Computed values

compound, space group, case, method, remark, result
fluorite-type Al₂Cu, -, under 5 GPa, PBEsol, -, density of states within about 0.2 eV of the Fermi energy 0.274 states/eV per atom; average electron speed at the Fermi level 11.51 10⁵ m/s
MnS, P63/mmc, at 2.5 GPa, PBE, doubtful, density of states within about 0.2 eV of the Fermi energy 0.381 states/eV per atom
NbReB, Fmmm, -1.5% uniaxial strain along [001], PBE, -, density of states within about 0.2 eV of the Fermi energy 0.655 states/eV per atom; strain energy E_s 3.676 meV per atom; σ_uniaxial (tensile > 0) -6.381 GPa
NiAs-type PtSb, #194, -, AM05, -, density of states within about 0.2 eV of the Fermi energy 0.478 states/eV per atom; average electron speed at the Fermi level 7.453 10⁵ m/s
Pt-Ag compound PtAg₃, #221, -, PBEsol, doubtful, density of states within about 0.2 eV of the Fermi energy 0.295 states/eV per atom
CaHgF₃ (calcium mercury fluoride), #161, -, BLYP, -, density of states within about 0.2 eV of the Fermi energy 0.444 states/eV per atom
Pd-Cu-Sn compound PdCu₅Sn₂, #25, -, RPBE, -, density of states within about 0.2 eV of the Fermi energy 0.308 states/eV per atom
ZrMoN₂ (zirconium molybdenum nitride), #187, -1.5% (0001) biaxial strain, PBE, -, density of states within about 0.2 eV of the Fermi energy 0.238 states/eV per atom; strain energy E_s 9.178 meV per atom; average in-plane stress (tensile positive) -8.868 GPa
HfTiSi₂ (hafnium titanium silicide), #26, "(001)-plane biaxial strain: +1.5%, cell clamped out of plane", PBE, -, density of states within about 0.2 eV of the Fermi energy 0.289 states/eV per atom; average in-plane stress (tensile positive) 4.971 GPa
GaBSF₄, #216, -, PBE+SOC, doubtful, density of states within about 0.2 eV of the Fermi energy 0.168 states/eV per atom
TaWSe₄ (tantalum tungsten selenide), -, "2D sheet, both in-plane lattice constants changed by +2.25%", r2SCAN, -, density of states within about 0.2 eV of the Fermi energy 0.432 states/eV per atom
Ag, Im-3m, -, PBEsol, doubtful, density of states within about 0.2 eV of the Fermi energy 0.292 states/eV per atom
Pt-Cu compound PtCu₅, #123, -, RPBE, -, density of states within about 0.2 eV of the Fermi energy 0.352 states/eV per atom
CuGaS₂ (copper gallium sulfide), #31, -, SCAN, -, density of states within about 0.2 eV of the Fermi energy 0.021 states/eV per atom
hexagonal Ti₃Sn, -, -, PBE, -, density of states within about 0.2 eV of the Fermi energy 1.029 states/eV per atom
GeV3C3Sn, Pmm2, -, PBE, -, density of states within about 0.2 eV of the Fermi energy 0.538 states/eV per atom
Li-Mg-Hg compound LiMg₂Hg, #225, in the LiMg₂Tl lattice, r2SCAN, -, density of states within about 0.2 eV of the Fermi energy 0.250 states/eV per atom; average electron speed at the Fermi level 11.58 10⁵ m/s
Ti₃TaSi₄ (titanium tantalum silicide), #47, -, r²SCAN+rVV10, -, density of states within about 0.2 eV of the Fermi energy 0.543 states/eV per atom
ScGaN₂ (scandium gallium nitride), #123, in the ScInN₂ lattice, PBEsol, doubtful, density of states within about 0.2 eV of the Fermi energy 0.066 states/eV per atom
Ir-Ni-Cu-Ga compound IrNiCu₄Ga₄, #99, -2.25% [001] uniaxial strain, PBEsol, -, density of states within about 0.2 eV of the Fermi energy 0.452 states/eV per atom; strain energy E_s 0.919 meV per atom; σ_uniaxial (tensile > 0) -1.184 GPa
Ti-Cu-Al compound Ti₃CuAl₂, #10, +1% (001) biaxial strain, PBE, -, density of states within about 0.2 eV of the Fermi energy 1.014 states/eV per atom; spin polarisation near the Fermi level -6.33 %; largest local spin magnetic moment μ_spin 0.323 μB; strain energy E_s 2.089 meV per atom; average in-plane stress (tensile positive) 2.183 GPa
Ba2ZrTiSe6, P-3m1, at 4.5 GPa, LAK, -, density of states within about 0.2 eV of the Fermi energy 0.231 states/eV per atom
Ga2PSb, R3m, on the lattice of In2PSb, PBEsol, -, density of states within about 0.2 eV of the Fermi energy 0.085 states/eV per atom
PbSiCSn, P3m1, at 2 GPa, rev-vdW-DF2, doubtful, density of states within about 0.2 eV of the Fermi energy 0.313 states/eV per atom